Computed values

1. interstitial hydrogen in amorphous indium gallium zinc oxide (In:Ga:Zn = 3:1:2), mean over sites: HISS + transition-state theory with r2SCAN prefactors (remark: a learned potential made the glass; not checked against measurements; in r2SCAN it would probably ionise first at some sites) log10 of the lowest-barrier hop's rate per second (charge -1, H moves among the metals, at 100 °C) 1.0, log10 of the lowest-barrier hop's rate per second (charge -1, H moves among the metals, at 250 °C) 4.5, log10 of the lowest-barrier hop's rate per second (charge -1, H moves among the metals, at 400 °C) 6.4